Simulation summary

According to RPBE//r²SCAN+rVV10, the etch step (*O)3Si(OH) + HF(g) → (*O)2SiF(OH) + *OH (HF breaking the Si-O back bond) on SiO₂ (amorphous, free surface OH: 1.4 nm⁻²) (at the Si atom initially coordinated to four O atoms at 1.62, 1.63, 1.65 and 1.66 Å, breaking the 1.66 Å bond, 1.45 nm² supercell) (remark: not checked against measurements; one patch of a glass that a learned potential made; one site of one small amorphous model; the surface is metastable, as it has a lower form) has an adsorption energy ΔE_ads of the unreacted species (more negative = more strongly bound) of -0.11 eV, a reaction energy from separated reactants to product of -1.37 eV and a reaction energy from separated reactants to product at the most favorable site found of -1.40 eV.
At the HSE06-D3(BJ)//r²SCAN+rVV10 with a ωB97M-V cluster correction level, the reaction GaCH3(g) + H* → GaH(CH3)* (insertion in a surface bond) at a surface Si atom on H-saturated Si(001)-(2×1) surface (in-plane supercell area of 2.36 nm²) (remark: not checked against measurements) shows a binding energy of the reactant to the surface (negative if bound) of -0.48 eV and a reaction energy relative to the separated reactants of -1.09 eV.